Computed values

HSE06 on r2SCAN geometries predicts that an O atom (bonded to 1 Ga and 2 Zn; 3.97 Å from the defect) at an O vacancy (charge 0; the missing O was bonded to 1 In, 1 Ga and 2 Zn; nearest metals Zn at 1.8 Å, Ga at 1.9 Å, In at 2.0 Å, Zn at 2.5 Å and Zn at 3.7 Å) in amorphous InGaZnO4 (cooled at 270 K/ps) (remark: such values missed their lab check; a learned potential made the glass) has a ¹⁷O quadrupolar coupling constant C_Q of 5.03 MHz.